Computed values

We ran HSE06+D3(BJ) on a two-dimensional crystal of GdSI [Pmmn, no. 59] (1 ML) and found that its electron affinity χ is 3.77 eV.
When P substituting for S in Sc5Sb3S [P-31m] (1 in 6) is calculated with GGA-PBEsol, the D(E) averaged from about 0.4 eV below to about 0.4 eV above E_F is 0.700 states/eV per atom.
We ran HSE on a (101)-oriented film of Fe4CoSi (~11 Å thick, indexed on the ordered crystal's axes, outermost Fe replaced by Os) and found that its calculated bandgap energy is 0.00 eV.
When a ruthenium-on-zinc substitution (site 2 of 4) in 8H-zinc sulphide (substituted fraction x = 1/24) is calculated with HSE, the calculated energy separation between the highest filled and lowest empty states is 0.769 eV, the total spin magnetic moment of the cell is 2 μ_B and the largest on-site spin moment is 1.378 μ_B.
When Cs3KLi2Sb2 [Pm, no. 6] is calculated with GGA-PBEsol (remark: doubtful), the hole eff. mass (directional harmonic avg.) is 2.913 m0.
When Li2PdZnO4 [P2/m, no. 10] is calculated with GGA-PBEsol (remark: doubtful), the ε_∞ (isotropic average) is 6.373 and the static refractive index n(0) averaged over directions is 2.525.
We ran r²SCAN on the InGa4As4Sb(010) surface [Imm2, no. 44] (thickness t = 8.3 Å) and found that its surface energy γ is 0.62 J/m^2.
When a neutral sulfur vacancy (next to 4 Mg) in ordered Mg0.5Cd0.5S [R3m, no. 160] (32-atom cell, μ_i = μ_i(pure element)) is calculated with PET-OMat-S+D3(BJ) (machine-learned potential), the E_form is 4.67 eV.
When KBiSTe [R3m] is calculated with r²SCAN, the average electron effective mass is 0.20 m0.
We ran GGA-PBEsol on NbNi2Al5 [I4/mmm] and found that its average volume per atom is 13.7 A^3/atom.
We ran GGA-PBEsol on Cd3ZnS3Te [Pm, no. 6] and found that its G_H is 18.81 GPa, its polycrystalline Young's modulus (Hill) is 51.02 GPa, its isotropic Poisson ratio (VRH) is 0.356, its polycrystalline P-wave velocity is 4.046 km/s, its v_t (polycrystal) is 1.913 km/s and its θ_D from elastic constants is 218.3 K.
When neutral antisite gallium on the aluminum sublattice in Ga3AlP2Sb2 [Pmm2, no. 25] (periodic cell with 32 atoms) is calculated with HSE, the calculated largest E_g near the Fermi energy is 0.920 eV and the calculated energy separation between the highest filled and lowest empty states is 0.920 eV.
We ran optB88-vdW on a neutral tin vacancy in Zn2SnSe4 [P-42m, no. 111] (28-atom cell, μ_i = μ_i(pure element)) (remark: doubtful: it includes the strain energy of another functional's geometry) and found that its E_form is 2.54 eV.
When the (100) surface of Sr2CoWO6 [I4/m] (5.5 Å film) is calculated with r²SCAN (remark: not the ground state), the surface energy γ is 0.91 J/m^2.
We ran HSE on Ti6NbMoC4 [R3m] and found that its D(E) averaged from about 0.4 eV below to about 0.4 eV above E_F is 0.496 states/eV per atom.
When an antimony-on-tellurium substitution (site 2 of 5) in ordered Cd0.6Hg0.4Te [Cm, no. 8] (substituted fraction x = 1/15) is calculated with GGA-PBEsol (remark: doubtful), the substitution energy is 1.23 eV.